Calculated properties

α-cristobalite SiO₂(101) surface with 4.9 single silanol groups per nm², band of the Si-O stretch of O bonded to Hf and Si (mixed with the symmetric Hf-O stretch of O bonded to Hf and Si; the higher in wavenumber of 2 such; one mode per cell) at the reacting site after the step Hf-O-H* + SiCl4 → Hf-O-SiCl3* + HCl (earlier: HfCl4 binds at O-H and loses Cl as HCl, then H2O replaces the grafted group's Cl with OH, releasing HCl (three times)), 1.6 nm² cell
functional: DFT-PBEsol
remark: not checked against measurements; a dipole slope is far from the other methods'; the product may have lower forms
IR intensity per cell from the dynamic dipole normal to the surface: 56 km/mol

gaseous CoOF2, name: difluorooxocobalt
functional: ωB97M-V without VV10//ωB97X-D3(BJ)
μ: 0.49 D